We ran DFT-HSE06 on trirutile magnesium ditantalate (uniaxial [110] strain of -3%) and found that its electron band mass is 1.33 m0.

We ran DFT-r2SCAN on La2ScAlO6 (space group C2/m) and found that its electron band mass is 0.92 m0.

We ran r2SCAN+rVV10 on NiN4H6O4 (space group C2/m) and found that its electron band mass is 2.77 m0.

We ran r2SCAN+D3(BJ) on monoclinic PtS₄Zr (space group P2/m, No. 10) (under biaxial strain of -1% in the (100) plane) and found that its electron band mass is 0.44 m0.

When triclinic Ge₄Mg₄SSe₄Te₃ (space group P1, No. 1) is calculated with DFT-PBEsol, the electron band mass is 0.24 m0.

When orthorhombic carbon dioxide (CO₂) (space group Pnma, No. 62) is calculated with r2SCAN+rVV10, the electron band mass is 0.76 m0.

We ran HSE06+D3(BJ) on triclinic Cl₂H₁₀N₂O₄Si₃ (space group P1̄, No. 2) (remark: doubtful: the cell isn't fully relaxed) and found that its electron band mass is 2.02 m0.

When fergusonite lutetium orthoniobate (space group C2/c, No. 15) (uniaxial [010] strain of +2%) is calculated with HSE12s+SOC (remark: doubtful), the electron band mass is 1.39 m0.

When Ca2I3Br (space group P-3m1) is calculated with DFT (LDA), the electron band mass is 0.36 m0.

When hexagonal MgS₂Zr (space group P6₃/mmc, No. 194) is calculated with SOGGA11 (remark: doubtful: the gap is so narrow that the bands may be inverted), the electron band mass is 0.50 m0.

When orthorhombic ordered In₁.₅Al₀.₅O₃ (space group Cmc2₁, No. 36) (lattice parameters set to Lu₃AlO₆ values) is calculated with DFT-PBEsol (remark: doubtful: the gap is so narrow that the bands may be inverted), the electron band mass is 0.15 m0.

When Li2Bi2ZrO4Se2 (space group I4/mmm) is calculated with HLE17, the electron band mass is 0.35 m0.

When rhombohedral strontium hexafluorogermanate (SrGeF₆) (space group R3̄, No. 148) is calculated with DFT-r2SCAN, the electron band mass is 0.64 m0.

When monoclinic Ba₂MnO₈P₂ (space group C2/m, No. 12) (under biaxial strain of +1.6% in the (001) plane) is calculated with DFT-PBEsol, the electron band mass is 1.88 m0.

When triclinic C₃₀H₃₆Br₂N₂O₄ (space group P1̄, No. 2) (under 1.5 GPa) is calculated with rVV10 (remark: doubtful: the cell isn't fully relaxed), the electron band mass is 3.05 m0.

We ran DFT-r2SCAN on tetragonal yttrium orthotantalate (YTaO₄) (space group P4̄m2, No. 115) (under 2.5 GPa) (remark: doubtful) and found that its electron band mass is 0.73 m0.

We ran r2SCAN+D3(BJ) on monoclinic C₁₄H₈S₆ (space group P2₁/c, No. 14) (under 1 GPa) and found that its electron band mass is 2.05 m0.

When cubic AlNbO₆Pb₂ (space group Fm3̄m, No. 225) (uniaxial [110] strain of +2.4%) is calculated with GLLB-SC (remark: doubtful), the electron band mass is 0.71 m0.

We ran r2SCAN+rVV10 on monoclinic O₃Sn₂Zn (space group P2₁/m, No. 11) and found that its electron band mass is 1.00 m0.

We ran HSE06+D3(BJ) on monoclinic C₂H₂N₄O₁₂ (space group P2₁/c, No. 14) and found that its electron band mass is 6.72 m0.

We ran DFT-PBEsol on CdSiN2 (space group I-42d) (-2.4% biaxial strain in the (001) plane) and found that its electron band mass is 0.31 m0.

When monoclinic CsI₅Zn₂ (space group C2, No. 5) is calculated with SCAN, the electron band mass is 0.38 m0.

We ran vdW-DF3-opt2 on monoclinic C₁₈H₈N₄O₂ (space group C2/m, No. 12) (under 4 GPa) (remark: doubtful) and found that its electron band mass is 1.13 m0.

When tetragonal ClLaO₄Sb₂ (space group P4/mmm, No. 123) is calculated with DFT-r2SCAN, the electron band mass is 0.30 m0.